Computed values

Sr₄SnTe₅ (space group I4/mmm, #139), uniaxial [001] strain of -0.75% by MACE-MPA-0 (machine-learned potential) => strain energy per atom 0.554 meV per atom, σ (uniaxial, tension positive) -0.647 GPa
3R-MoS₂ (space group R3m, #160), +1.2% [11̄00]/[0001] shear strain by LDA => strain energy per atom 0.190 meV per atom, σ_shear 0.288 GPa
Nb (space group Im-3m), +0.75% uniaxial strain along [001] by MEAM (force field) => strain energy per atom 0.453 meV per atom, σ (uniaxial, tension positive) 1.076 GPa
Cu2SnCl6 (space group R3), -1.5% biaxial strain in the (0001) plane by r2SCAN+D3(BJ) => strain energy per atom 2.248 meV per atom, mean biaxial stress (tension positive) -1.090 GPa